DFT results

palladium grain-boundary diffusion along the CSL Σ5 (210)[001] symmetric tilt boundary in face-centred cubic iridium / PBEsol (remark: the same calculation in r2SCAN missed its lab check) / excess energy of Pd on a substitutional site over the most favorable Pd configuration there: 0.00 eV / energy of the Pd_Ir–V_Ir pair relative to the most stable Pd state there: 1.53 eV / energy of interstitial or interstitialcy Pd above the most favourable Pd configuration there: 1.86 eV